DFT results

Q: What does DFT (r2SCAN) give for lithium sodium sulfate in I$\bar{4}$, #82?
A: The calculated smallest direct gap is 6.483 eV.